| Crystal | Space group | System | Theory | Remark | Result |
|---|---|---|---|---|---|
| S at an asymmetric GB (Σ75, misorientation angle 52.2°, planes (3 $\bar{4}$ 0)/(2 $\bar{1}$1 10)) in Mo (bcc) | - | minimum-energy arrangement found, solute density 1.34 atoms nm⁻² | DFT (PBEsol) | not checked against measurements | segregation energy per solute, mean, from its most favourable site in bulk Mo (negative if bound) -2.75 eV |
| H_i close to the Si(110)–SiO$_{2}$ boundary | - | 0.0 Å into Si from interface 2, 1 O bond(s) at q = +1, 1 Si bond(s) at q = -1 | hybrid DFT (HSE06) | one site in one model; a charge may be bound only by the small cell | total spin moment in charge state 0 1 μB; H–Si bond length, the shortest bond of the H atom, in charge state 0 1.496 angstrom; IAO-based partial atomic charge on H at total charge 0 -0.14 e; maximum Hirshfeld spin moment on a single atom (Si), charge state 0 0.41 μB |
| interstitial O at the coincidence interface of tetragonal WSi2(110) with Ta-terminated WC-type TaN(0001) | - | most stable site, one solute atom per 0.71 nm², matched at 4:9 surface cells, rotated by 0.2°, TaN strained by 3.1% and 2.3% | DFT (r2SCAN) | an idealized interface, with no sites tried inside the TaN | shortest O-Ta distance from the solute 2.03 angstrom; shortest O-W distance from the solute 2.13 angstrom; shortest O-Si distance from the solute 2.48 angstrom; shortest O-N distance from the solute 2.71 angstrom; Bader charge of the O solute -1.30 e; atomic volume of the O solute (Voronoi) 10.6 Å^3 |
| a-InGaZnO$_{4}$ obtained at a quenching rate of 270 K ps⁻¹ | - | O atom (bonded to 1 In, 2 Ga and 1 Zn; to 1 In, 1 Ga and 1 Zn without the defect; 2.67 Å from the defect) at an O vacancy holding one H (charge +1; as H on metal; the missing O was bonded to 1 In and 2 Zn; nearest metals Zn at 1.8 Å, In at 2.2 Å, Zn at 2.3 Å, In at 2.8 Å and Ga at 3.1 Å) | LAK on r2SCAN geometries | such values missed their lab check; a learned potential made the glass; includes a lasting rearrangement of the glass | ¹⁷O quadrupole coupling constant (C_Q) -3.59 MHz |
| hydroxylated m-ZrO$_{2}$($\bar{1}$11) with 4.5 × 10¹⁴ bridging OH/cm² | - | reaction C4H12NOSi* + H2 → C4H13NOSi + H* at a full inhibitor layer of bis(dimethylamino)dimethylsilane (bound by SiMe2(NMe2)2 + H* → SiC4H12N* + C2H7N; 2.3 per nm²), 1.33 nm² slab cell, gas phase at 10 Pa | transition-state theory on r2SCAN+rVV10 | this method missed its lab check on layers' densities and losses; a higher saddle may lie on the way; with estimated vibrations | activation energy of the reaction from the adsorbed state, from the local Arrhenius slope at 250 °C 1.69 eV; base-10 logarithm of the Arrhenius A factor for reaction from the adsorbed precursor state in s⁻¹ at 250 °C 11.5; decadic logarithm of the rate coefficient in s⁻¹ for reaction out of the adsorbed state at 250 °C -4.8; log10 of the backward rate constant (s⁻¹) at 250 °C 13.0; lg of the reactive collision probability at the surface at 250 °C -22.1 |
| the reaction SiClI* → SiCl* + I* on Si-terminated ZrSi2(021) (axes c < a < b) | - | - | harmonic transition-state theory on rev-vdW-DF2 | this method missed its lab check on barriers | decadic logarithm of the forward rate coefficient in s⁻¹ at 200 °C 11.2; decadic logarithm of the forward rate coefficient in s⁻¹ at 300 °C 11.4; decadic logarithm of the forward rate coefficient in s⁻¹ at 400 °C 11.6; lg(k$_{rev}$/s⁻¹) at 300 °C, site-normalised, unit coverages 2.3 |
| one Ru atom on substrate-free monolayer 1H-WSe$_{2}$ with a W-centred vacancy complex that includes all six Se neighbours, three from each face | - | - | RPBE on r2SCAN+rVV10 geometries | the same calculation in r2SCAN+rVV10 missed its lab check; the empty opening is metastable | binding energy at the global-minimum site with respect to the free atom, positive if bound 6.06 eV; energy at the most stable site relative to an adatom on the pristine sheet -4.46 eV |
| compacted SiO$_{2}$ glass | - | reaction Si-O + H2O → Si-OH + H-O of one molecule with one Si-O bond, a single typical 1.62 Å bond between the attacked Si (bound to 4 O) and the leaving O (bound to 2 Si, bond angle 137°) | r2SCAN on r2SCAN+rVV10 geometries | not checked against measurements; the glass is a bond-switching model; other bonds change too | pre-reactive complex energy relative to the separated reactants (free molecule and empty glass) -0.22 eV |
| orthorhombic HfO$_{2}$ (hafnia) | Pca2$_{1}$, orthorhombic | H interstitial (H$_{\mathrm{i}}$), total magnetic moment 0 μB for q = +1 and 1 μB for q = 0 | hybrid DFT (HSE06) | one charge is never the lowest (negative U); such values missed their lab check | Franck–Condon energy E$_{FC}$ in final charge state +1, from the ground-state geometry of initial charge state 0 1.60 eV; Huang–Rhys factor on the q = +1 potential energy surface, starting from the q = 0 structure 37; effective mode energy in charge state +1, one-dimensional +1/0 configuration coordinate 39 meV; effective mode energy in charge state 0, one-dimensional +1/0 configuration coordinate 38 meV; 0 K emission peak width (FWHM) for capture of a VBM hole by the 0 charge state 0.69 eV |
| all-amorphous HfO$_{2}$-on-In$_{3}$GaZn$_{2}$O$_{8}$ stack | - | O atom (bonded to 1 In at 2.05 Å and 2 Hf at 2.06 to 2.16 Å; 0.3 Å into the amorphous In3GaZn2O8 from the interface) in a stack | r2SCAN ΔSCF on HSE06 geometries | atoms' shifts narrowly missed their lab check; one small model of the interface | O 1s binding energy shift relative to the average inside the amorphous In$_{3}$GaZn$_{2}$O$_{8}$ -0.53 eV |
| beta-silicon nitride | - | Sr substitutional on Si (SrSi) | hybrid DFT (HSE06) | a charge may not be stable | ZPL of the conduction-band-to-defect transition (initial charge state -1) 3.53 eV; Franck–Condon relaxation energy on electron trapping by the -1 charge state 0.95 eV; average vibrational quantum for electron capture by a centre of charge -1 99 meV; Huang–Rhys factor (lower bound) for electron capture in the -1 charge state 9.7; classical nonradiative multiphonon (NMP) barrier for electron capture in charge state -1 1.74 eV; emission peak energy for radiative electron capture in charge state -1 2.58 eV |
| Zn and Zr co-doped wurtzite GaN (16.7% and 16.7% of cation sites, respectively) | - | (0001) film, ε$_{xx}$ = ε$_{yy}$ = +2%, single SQS cell (Ga$_{32}$Zn$_{8}$Zr$_{8}$N$_{48}$), single ferroelectric domain | DFT (LDA) | not checked against measurements | piezoelectric tensor element e33 2.44 C/m²; piezoelectric tensor element e31 -0.41 C/m²; piezoelectric tensor element e15 -0.20 C/m²; e$_{31}$,f -1.56 C/m² |
| the reaction SiHCl* → SiH* + Cl* on Ni(111) | - | - | rev-vdW-DF2 | - | transition-state Si–Cl bond length for the bond being broken 2.47 angstrom; rigid-slab imaginary frequency at the first-order saddle point, given as a positive number 98 cm-1; net Bader charge on the adsorbate in the activated complex 0.22 e; ZPVE correction to the forward barrier height -0.01 eV |
| the gas-phase dissociative electron attachment e⁻ + In(allyl)Me2 → InMe2⁻ + allyl | - | - | r2SCAN-D4//ωB97X-D3(BJ) | not checked against measurements | thermochemical reaction threshold ΔE(0 K) 0.62 eV |
| gaseous CH3CHCH2 | - | 10 Pa in 100 Pa of N2 | unimolecular rate theory on ωB97M(2)//PBE0-D3(BJ) | the same calculation in ωB97M-V missed its lab check on main-group rates; faster routes may be missing | log10 of the upper-bound overall first-order rate of one-step unimolecular decomposition in s⁻¹ at 100 °C -35.3; log10 of the upper-bound overall first-order rate of one-step unimolecular decomposition in s⁻¹ at 200 °C -24.3; log10 of the upper-bound overall first-order rate of one-step unimolecular decomposition in s⁻¹ at 300 °C -17.2; log10 of the upper-bound overall first-order rate of one-step unimolecular decomposition in s⁻¹ at 400 °C -12.2; temperature where the upper bound to the summed rate of one-step unimolecular decomposition pathways equals 0.01 s⁻¹ 770 °C |
| phosphorus at the Σ7 (321)[$\bar{1}$11] symmetric tilt grain boundary in fcc iridium | - | solute coverage of one atom per 0.83 nm² | RPBE | the same calculation in r2SCAN missed its lab check | min E$_{seg}$ vs. substitutional solute in bulk Ir (E$_{seg}$ < 0: segregation favored) -1.82 eV |
| one W atom on suspended graphene with a C mono-vacancy under 6% tensile biaxial strain | - | - | rev-vdW-DF2 on r2SCAN+rVV10 geometries | the same calculation in r2SCAN+rVV10 missed its lab check | binding energy at the global-minimum site with respect to the free atom, positive if bound 10.30 eV; energy at the penetration transition state, referenced to the free atom -8.59 eV; energy at the most stable site relative to an adatom on the pristine sheet -8.67 eV; energy at the top of the pass-through path measured from the adatom state on the pristine monolayer -6.96 eV |
| bixbyite indium(III) oxide | Ia$\bar{3}$, cubic | vanadium substitutional on In, C2 site of the In sublattice, net charge +2, 1x10^20 defects per cm^3, ignoring scattering by free electrons and holes | PBEsol (partly with r2SCAN force constants) + T-matrix and Boltzmann transport | the same calculation in r2SCAN missed its lab check on dopants that give free carriers; the defect's scattering is probably a little low | drop in κ$_{lat}$ at T = 300 K 16 %; 300 K thermal resistivity rise due to defects 15 m K/kW |
| conversion of adsorbed C5H4Et and one O adatom into the adsorbates cyclo[C(CHCH$_{3}$)CHCHCHCH] and OH on Rh(111) | - | - | RPBE//rev-vdW-DF2 | the barrier may be too low, as DFT didn't follow the whole path | E$_{TS}$ − E$_{IS}$, with the reactants adsorbed separately as the initial state 1.02 eV |
| Ru(0001)-(2×2) with 0.25 ML of O in hcp sites | - | Cl atom (bonded to 2 Ru of the surface) of reacted MoO2Cl2 (split into ClMoO2 (on O and Ru) and Cl (on Ru)), adsorption density 0.99 nm⁻² | RPBE ΔSCF on r2SCAN+rVV10 geometries | its lab check passed, but had no case like this; other products may be lower | BE(Cl 2p3/2) relative to the Fermi edge with single-line experimental calibration 198.33 eV |
| Al | Fm-3m | In on Al's site at the top of the slip by 1/6[11-2] on (111) | RPBE on r2SCAN geometries | not checked against measurements | ΔE$_{seg}$ (site adjacent to the fault plane, nearest position, negative = segregation favored) -0.105 eV |
| Mo((CH3)3CN)2(CH3NCH2)(N(CH3)2) adsorbed on Si-terminated hexagonal MoSi2(10-11) | - | - | rev-vdW-DF2 | - | r$_{max}$(C–C), adsorbate-internal bonds 1.54 angstrom |
| W(110) (clean surface) | - | reaction Hf(NO3)4 → HfN3O10* + O* + NO* (in which further bonds part too), 1.13 nm² slab cell, gas phase at 10 Pa | transition-state theory on r2SCAN+rVV10 | this method missed its lab check on sticking probabilities; a lower, reacted state exists; an upper limit; no saddle was found; other bonds change too | log10 of the site-normalized net reaction rate in s⁻¹ at 150 °C, with competing channels neglected 4.1; log10 of the site-normalized net reaction rate in s⁻¹ at 250 °C, with competing channels neglected 4.0; log10 of the site-normalized net reaction rate in s⁻¹ at 350 °C, with competing channels neglected 4.0; log10 of the site-normalized net reaction rate in s⁻¹ at 450 °C, with competing channels neglected 4.0 |
| wurtzite ZnO with Mg on 16.7% of the cation sites | - | (0001) film at +3% biaxial strain, one quasi-random Zn40Mg8O48 cell, single domain | DFT (r2SCAN) | not checked against measurements | piezoelectric tensor element e33 1.91 C/m²; piezoelectric tensor element e31 -0.44 C/m²; piezoelectric tensor element e15 -0.36 C/m²; e$_{31}$,f -1.80 C/m² |
| am-Ti$_{42}$Si$_{8}$N$_{50}$ | - | spin-unpolarized | PBEsol on rescaled r2SCAN cells | not checked against measurements; a learned potential made the glass | mass-to-volume ratio 4.43 g/cm^3 |
| layered hexagonal (held flat) AlN with B on 16.7% of the cation sites | - | clamped to the wurtzite phase's (0001) plane at +1% biaxial strain, one quasi-random Al40B8N48 cell | r2SCAN+rVV10 | - | V per cation 18.85 Å^3; c/a 1.536; mean of the two in-plane normal stresses (positive in tension) -10.8 GPa |
| antiparallel bilayer of WSe2 in AbA CbC stacking | - | registry given bottom first, anions in caps | RPA@PBEsol on r2SCAN+rVV10 geometries | not checked against measurements; sensitive to the layer spacing, which this method didn't relax | total energy referenced to the AbA BaB-stacked structure 23.86 meV per unit cell |
| the reaction CCHCHC* + O* → CCHCC* + OH* on Co(0001) | - | - | harmonic transition-state theory on optB88-vdW//rev-vdW-DF2 | the same calculation in rev-vdW-DF2 missed its lab check on barriers | lg(k$_{f}$/s⁻¹) at 200 °C, site-normalised, unit coverages -5.2; lg(k$_{f}$/s⁻¹) at 300 °C, site-normalised, unit coverages -2.0; lg(k$_{f}$/s⁻¹) at 400 °C, site-normalised, unit coverages 0.3; lg(k$_{rev}$/s⁻¹) at 300 °C, site-normalised, unit coverages 3.6 |
| La-substituted polar orthorhombic Hf$_{0.5}$Zr$_{0.5}$O$_{2}$ with La on 12.5% of cation sites and 3.12% of the O sites vacant to compensate it | - | at zero stress, single quasirandom Hf$_{14}$Zr$_{14}$La$_{4}$O$_{62}$ supercell without domain walls, tensor axes: 1 long axis, 3 along P (P = 0 in fluorite) | DFT (LDA) | not checked against measurements; functionals disagree widely | piezoelectric coefficient d$_{33}$ -0.7 pm/V; effective d33,f of a film clamped by its substrate, along c -2.02 pm/V |
| EI fragmentation Ir(CO)$_{4}$ + e⁻ → [CO]⁺ + Ir(CO)$_{3}$ + 2e⁻ (gas phase) | - | - | ωB97M-V//ωB97X-D3(BJ) | not checked against measurements | thermochemical reaction threshold ΔE(0 K) 15.53 eV |
| amorphous SiC:H with a hydrogen content of 42 at.% (simulation cell Si$_{40}$C$_{44}$H$_{60}$) | - | reaction Si-H + NH3 → Si-NH2 + H2 of one molecule with one Si-H bond, lowest among the bonds of this kind examined | rev-vdW-DF2 on r2SCAN+rVV10 geometries | barely checked against measurements; the glass is a bond-switching model; probably about 0.2 eV too low, to judge by coupled cluster on molecules | energy of the activated complex relative to the free gas and the bare glass 1.07 eV |
| pair of neutral Be and Ta atoms in vacuum | - | CM-frame energies, classical scattering off the repulsive wall of the lowest electronic state found | scalar-relativistic MP2 | not checked against measurements | momentum-transfer cross section at 100 eV 2.33 Å²; momentum-transfer cross section at 300 eV 1.31 Å²; momentum-transfer cross section at 1000 eV 0.613 Å²; momentum-transfer cross section at 3000 eV 0.271 Å² |